the cesium indium gallium selenide Cs2InGaSe4 in C2, no. 5 was studied in PET-OMat-S+D3(BJ) (machine-learned potential), where its volume equals 35.4 Å³ per atom.
Mg4ZnS2SeTe2 in Cm, no. 8 was studied in PET-OMat-S (machine-learned potential), where its volume equals 27.2 Å³ per atom.
Ni2GaAl intermetallic in P4/mmm, no. 123 was studied in r²SCAN, where its volume equals 11.8 Å³ per atom.
Within r²SCAN, the barium copper gold oxide Ba2CuAuO4 in P4/mmm, no. 123 is found to have a volume of 16.9 Å³ per atom.